Calculated properties

* KGaW₂O₈ [P-3m1]: r2SCAN E(VB) − E(VB−1) 0.00 eV
* ScTi₃Sn₂N₂ [P3m1], recoil-free γ-ray resonance absorption by tin-119: r2SCAN site-averaged isomer shift δ_IS (CaSnO₃ or SnO₂ reference) 2.04 mm/s
* LiEr₂(SO₄)₂F₃ [Pbcn]: r2SCAN conduction-band density-of-states effective mass 1.5 mₑ, effective density of states in the conduction band at 300 K 4.7e+19 per cm³, ΔE to next CB 0.11 eV, hole effective mass 19 mₑ, density of states effective mass of holes 24 mₑ, 300 K effective density of valence-band states N_V 2.9e+21 per cm³
* Ba₂NbMoN₅ [Cmc2₁]: r2SCAN elastic constant C44 44.1 GPa, elastic constant C55 35.3 GPa, elastic constant C66 45.9 GPa
* Ca₂Pd₄GaAs₃ [P-4m2]: r2SCAN average volume of calcium atoms by Bader partitioning 13.9 Å³, average volume of palladium atoms by Bader partitioning 20.4 Å³, average volume of gallium atoms by Bader partitioning 16.1 Å³, average volume of arsenic atoms by Bader partitioning 20.9 Å³
* BaCuCrS3 [P21/m]: HSE06 calculated min. direct gap 1.44 eV
* TlCeP₂Se₆ [P2₁/c]: HSE06 calculated min. direct gap 2.65 eV
* Mg₂Au₆Ga [P4₂/mnm]: r2SCAN resistivity–mean free path product along the worst axis 17.8 ×10⁻¹⁶ Ω m²
* Sc₄Rh₂InGa [R-3m]: r2SCAN elastic constant C11 163 GPa, elastic constant C12 88.6 GPa, elastic constant C13 81.2 GPa, elastic constant C33 170 GPa, elastic constant C44 30.4 GPa, elastic constant C14 -7.2 GPa
* Ba₂CaUS₆ [P2₁/c]: r2SCAN+rVV10 d_NN(U–S) 2.53 Å, d_NN(Ca–S) 2.74 Å, d_NN(Ba–S) 3.15 Å
* C₉H₁₀F₆O₅ [P2₁]: r2SCAN+rVV10 V/N 9.6 A^3/atom
* Sr₅SnS₆ [C2/m]: r2SCAN+SOC VB spin splitting 0.00 meV, α (VB spin splitting) 0.00 eV Å, spin splitting Δ_CB 0.00 meV, conduction-band spin-splitting coefficient α 0.00 eV Å
* Ag₅PTe₂S₄ [Amm2]: r2SCAN Drude plasma energy ħΩ_p 0.77 eV, rms band velocity at the Fermi level 4.30 ×10⁵ m/s, ρ_0 × λ 463 ×10⁻¹⁶ Ω m², minimum unscreened plasma frequency 0.13 eV, largest intraband plasma frequency 1.29 eV, ρ_0λ along the best axis 183 ×10⁻¹⁶ Ω m²
* Zn2AlSb(OH)12 [P-3]: r2SCAN+rVV10 number of electrons in occupied 5p states per Sb atom 1.1, centre of gravity of the occupied Sb 5p states with respect to the top of the valence band -6.04 eV, number of electrons in occupied 2p states per O atom 5.1, centre of gravity of the occupied O 2p states with respect to the top of the valence band -3.55 eV, number of electrons in occupied 1s states per H atom 0.3, centre of gravity of the occupied H 1s states with respect to the top of the valence band -6.44 eV
* ScIrPtZn [F-43m]: r2SCAN number of electrons in occupied 3d states per Zn atom 10, occupied Zn 3d band center relative to the Fermi level -7.43 eV
* La₅As₄Se [C2/m]: r2SCAN+rVV10 average Bader charge of La 1.66 e, average Bader charge of As -1.72 e, average Bader charge of Se -1.39 e